DFT results

Be2PH (R-3m) | HSE06 | heat of formation: -0.1 eV per atom
YLaSe$_{3}$ (No. 63) | HSE06 | calculated E$_{gap}$: 1.2 eV
AlLaH$_{6}$ (No. 166) | r2SCAN | theoretical density: 3.69 g/cm^3 | formation energy with respect to competing phases: -52 meV/atom | cohesive energy E$_{c}$: 3.12 eV per atom
V$_{2}$ZnO$_{6}$ (No. 2) | r2SCAN+U | shear elastic modulus: 51 GPa | Young's modulus: 129 GPa
SrBaO$_{2}$ (No. 166) | r2SCANh | calculated E$_{gap}$: 3.8 eV
trirutile-type NiSb$_{2}$O$_{6}$ | r2SCAN | elongation of the Wulff shape: 1.26 | flatness of the equilibrium crystal habit: 1 | dominant facet family's share of the equilibrium crystal shape (ECS) area: 30 % | area-averaged γ of the equilibrium crystal shape (ECS): 1.55 J/m² | energy of formation for a particle 5 nanometres in size: -1.383 eV per atom | sphericity (Wulff construction): 0.95
double perovskite CaSr$_{2}$TeO$_{6}$ | derived from a search for surface states (r2SCAN) (remark: may differ on a face or cut of like energy) | semilocal E$_{g}$(surface)/E$_{g}$(bulk): 47 %
Sc$_{2}$Fe$_{3}$Nd$_{3}$O$_{12}$ (No. 230) | r2SCAN+U | shear elastic modulus: 72 GPa | Young's modulus: 187 GPa